TASK gives silver interstitial close to the amorphous HfO2/amorphous InGaZn4O7 interface (3.7 Å into amorphous InGaZn4O7 from interface 2, bonded to 4 O at charge +5 and to 3 O + 3 Zn at charge +1) (remark: one site in one model; the glass itself may hold the carrier; includes a wider rearrangement of the stack; involves a charge at which the stack's own anions bond to each other; the defect moves or rebonds away from this site; its depth differs with its charge) a +3/+1 trap level above the valence band edge of amorphous InGaZn4O7 of 0.04 eV.